First-principles data

Task: estimate the PBEsol result for Zr substituting for La in LaRu3Si2 (P6/mmm) (1 in 9) (remark: doubtful: the cells may differ in a second way, such as a distortion that only some of them made, so their differences needn't come from the stated change).
Answer: mean distance from the doped site to its 20 nearest neighbours 3.266 Å